{"compound": "Cd1 F8 Sr3", "space_group": "I4/mmm", "method": "HSE06", "calculated Eg (direct) [eV]": 7.37, "calculated Eg (with SOC) [eV]": 7.29}
{"compound": "Mn1 Rb6 S4", "space_group": "P6_3mc", "method": "HSE06", "calculated Eg (direct) [eV]": 2.49}
{"compound": "BiCmRu2O7", "space_group": "Imma", "method": "HSE06", "calculated Eg (direct) [eV]": 1.16}
{"compound": "corundum-type Mg4Ta2O9", "space_group": "P-3c1", "method": "HSE06", "calculated Eg (direct) [eV]": 5.98, "calculated Eg (with SOC) [eV]": 5.92, "calculated minimum direct band gap with spin-orbit coupling [eV]": 5.92}
{"compound": "C5H3CuIN3S", "space_group": "P21/c", "method": "HSE06", "calculated Eg (direct) [eV]": 2.44, "calculated Eg (with SOC) [eV]": 2.39, "calculated minimum direct band gap with spin-orbit coupling [eV]": 2.43}
{"compound": "Cu2C5NH4SCl", "space_group": "Pc", "method": "HSE06", "calculated Eg (direct) [eV]": 3.02, "calculated Eg (with SOC) [eV]": 2.58}
{"compound": "Ca2 O7 Sr1 Ti2", "space_group": "I4/mmm", "method": "HSE06", "calculated Eg (direct) [eV]": 3.77, "calculated Eg (with SOC) [eV]": 3.35}
{"compound": "Mg3 Se4 Zn1", "space_group": "P-43m", "method": "HSE06", "calculated Eg (direct) [eV]": 3.25, "calculated Eg (with SOC) [eV]": 3.12, "calculated minimum direct band gap with spin-orbit coupling [eV]": 3.12}
{"compound": "Ba2MnTaO6", "space_group": "I4/mmm", "method": "GW (G0W0 from r2SCAN)", "calculated Eg (direct) [eV]": 2.50, "calculated Eg (with SOC) [eV]": 2.23, "Z(VBM)": 0.75, "spectral weight of the quasiparticle peak at the CBM": 0.70}
{"compound": "Ba1 F7 Sb1 Zn1", "space_group": "P2_1/c", "method": "HSE06", "calculated Eg (direct) [eV]": 5.94, "calculated Eg (with SOC) [eV]": 5.85, "calculated minimum direct band gap with spin-orbit coupling [eV]": 5.88}
{"compound": "Ba1 Pb1 S4 Si1", "space_group": "P2_1/m", "method": "HSE06", "calculated Eg (direct) [eV]": 3.47, "calculated Eg (with SOC) [eV]": 2.98, "calculated minimum direct band gap with spin-orbit coupling [eV]": 3.01}
{"compound": "C2H8CaN8O6", "space_group": "C2/c", "method": "HSE06", "calculated Eg (direct) [eV]": 4.67, "calculated Eg (with SOC) [eV]": 4.57}
{"compound": "Li6 Nb2 O7", "space_group": "P-1", "method": "HSE06", "calculated Eg (direct) [eV]": 1.44, "calculated Eg (with SOC) [eV]": 1.29}
{"compound": "C9H8ClNO3", "space_group": "P-1", "method": "r2SCAN+rVV10", "calculated Eg (direct) [eV]": 3.36}
{"compound": "K1 N5", "space_group": "Pnma", "method": "HSE06", "calculated Eg (direct) [eV]": 7.53, "calculated Eg (with SOC) [eV]": 7.50}
{"compound": "Cl3 Fe1 Tl1", "space_group": "C2/c", "method": "r2SCAN+U+rVV10", "calculated Eg (direct) [eV]": 2.97, "calculated Eg (with SOC) [eV]": 2.92}